InAl7N8 in Cm, point defect As_{i}, ordered alloy phase, element-referenced arsenic chemical potential: -0.78 eV | r2SCAN with HSE06 band edges (remark: a lower state may be missing; the guest may have taken a host atom's site; an unsure finite-size correction; not checked against measurements) | formation energy (charge +5, Fermi level at VBM): 0.23 eV
monoclinic ZrO2, point defect Ru_{Zr}, optimal growth conditions for doping, Ru at 0 eV and Zr at -7.65 eV on a chemical-potential scale where the pure elements are 0 | r2SCAN with HSE06 band edges (remark: an unsure finite-size correction; not checked against measurements) | formation energy (charge -4, Fermi level at VBM): 17.73 eV
ferroelectric LiNbO3 in R3c, point defect N_{O}, chemical potentials referenced to the elemental phases | hybrid DFT (HSE06) (remark: an unsure finite-size correction; not checked against measurements) | formation energy (charge +5, Fermi level at VBM): -6.45 eV
cubic GaAs, point defect Ta_{i}, dopant-favourable growth limit, μ_Ta − μ_Ta(elemental) = -0.51 eV | r2SCAN with HSE06 band edges (remark: a lower state may be missing; an unsure finite-size correction; not checked against measurements) | formation energy (charge +4, Fermi level at VBM): 3.48 eV | formation energy (charge +3, Fermi level at VBM): 3.23 eV
ScAl7N8 in Cm, point defect La_{Al}, chemically ordered alloy, host site 2a with 4-fold N coordination, d_avg = 1.91 Å, in the growth limit that most favors the defect, μ_La = -0.42 eV and μ_Al = -0.59 eV vs. the elements | r2SCAN with HSE06 band edges (remark: the host itself is unstable; the chemical potentials are unsure; not converged with the cell's size; not checked against measurements) | formation energy (charge 0, Fermi level at VBM): 2.33 eV | formation energy (charge -1, Fermi level at VBM): 7.62 eV | formation energy (charge -2, Fermi level at VBM): 13.26 eV | defect formation energy with E_F halfway between the VBM and CBM: 2.33 eV
zincblende GeSi in F-43m, point defect N_{Ge}, optimal growth conditions for doping, N at -2.23 eV and Ge at 0 eV on a chemical-potential scale where the pure elements are 0 | r2SCAN with HSE06 band edges (remark: not checked against measurements) | formation energy (charge +1, Fermi level at VBM): 3.93 eV | formation energy (charge 0, Fermi level at VBM): 3.92 eV | formation energy (charge -1, Fermi level at VBM): 4.75 eV | formation energy (charge -3, Fermi level at VBM): 7.39 eV | defect formation energy with E_F halfway between the VBM and CBM: 3.92 eV
alpha-Si3N4, point defect Pd_{Si}, 6c site, 4 N neighbors, mean distance 1.74 Å, chemical potentials giving the lowest formation energy: Δμ(Pd) = -0.28 eV, Δμ(Si) = -1.6 eV (elemental references) | r2SCAN with HSE06 band edges (remark: an unsure finite-size correction; not checked against measurements) | formation energy (charge -3, Fermi level at VBM): 17.44 eV | formation energy (charge -4, Fermi level at VBM): 22.14 eV
3C-SiC, point defect La_{C}, optimal growth conditions for doping, La at -1.03 eV and C at -0.01 eV on a chemical-potential scale where the pure elements are 0 | r2SCAN with HSE06 band edges (remark: not converged with the cell's size; not checked against measurements) | formation energy (charge +1, Fermi level at VBM): 10.93 eV | formation energy (charge 0, Fermi level at VBM): 12.83 eV
zincblende InP, point defect Hf_{In}, optimal growth conditions for doping, Hf at -2.2 eV and In at 0 eV on a chemical-potential scale where the pure elements are 0 | r2SCAN+rVV10 with HSE06 band edges + a hydrogenic model with r2SCAN's band mass (remark: not checked against measurements) | formation energy (charge 0, Fermi level at VBM): 2.30 eV
hexagonal La2O3, point defect Cl_{i}, dopant-favourable growth limit, μ_Cl − μ_Cl(elemental) = -1.87 eV | r2SCAN with HSE06 band edges (remark: a lower state may be missing; not checked against measurements) | formation energy (charge +1, Fermi level at VBM): 2.56 eV
tetragonal perovskite PbTiO3, point defect Co_{i}, dopant-favourable growth limit, μ_Co − μ_Co(elemental) = 0 eV | r2SCAN with HSE06 band edges + a hydrogenic model with r2SCAN's band mass (remark: a lower state may be missing; not checked against measurements) | formation energy (charge 0, Fermi level at VBM): 2.73 eV
wurtzite InN, point defect B_{i}, B chemical potential of -2.55 eV relative to its elemental reference | r2SCAN with HSE06 band edges + a hydrogenic model with r2SCAN's band mass (remark: an unsure finite-size correction; a lower state may be missing; not checked against measurements) | formation energy (charge +2, Fermi level at VBM): 0.65 eV | formation energy (charge +1, Fermi level at VBM): 1.30 eV | formation energy (charge 0, Fermi level at VBM): 1.98 eV
HfO2 in Pca2_1, point defect Bi_{Hf}, optimal growth conditions for doping, Bi at -1.56 eV and Hf at -9.15 eV on a chemical-potential scale where the pure elements are 0 | r2SCAN with HSE06 band edges (remark: not checked against measurements) | formation energy (charge +1, Fermi level at VBM): -0.39 eV | formation energy (charge 0, Fermi level at VBM): 1.55 eV | formation energy (charge -1, Fermi level at VBM): 3.46 eV | defect formation energy with E_F halfway between the VBM and CBM: 0.41 eV
wurtzite AlN in P63mc, interstitial Mo, in the growth that favours it most, with chemical potentials relative to the elements of 0 eV for Mo | r2SCAN with HSE06 band edges (remark: a lower state may be missing; not checked against measurements) | formation energy (charge +1, Fermi level at VBM): 6.32 eV | formation energy (charge 0, Fermi level at VBM): 10.04 eV
molybdenite (MoS2) in P6_3/mmc, point defect Br_{S}, optimal growth conditions for doping, Br at -1.3 eV and S at -1.49 eV on a chemical-potential scale where the pure elements are 0 | r2SCAN+rVV10 with HSE06 band edges (remark: not checked against measurements) | formation energy (charge +1, Fermi level at VBM): 0.57 eV | formation energy (charge 0, Fermi level at VBM): 1.58 eV | formation energy (charge -1, Fermi level at VBM): 2.97 eV | defect formation energy with E_F halfway between the VBM and CBM: 1.31 eV
wurtzite GaN in P6_3mc, point defect Au_{Ga}, optimal growth conditions for doping, Au at -0.17 eV and Ga at -0.27 eV on a chemical-potential scale where the pure elements are 0 | r2SCAN with HSE06 band edges (remark: not checked against measurements) | formation energy (charge +2, Fermi level at VBM): 5.62 eV | formation energy (charge +1, Fermi level at VBM): 5.38 eV | formation energy (charge 0, Fermi level at VBM): 6.38 eV | formation energy (charge -1, Fermi level at VBM): 8.08 eV | formation energy (charge -2, Fermi level at VBM): 10.43 eV | defect formation energy with E_F halfway between the VBM and CBM: 6.38 eV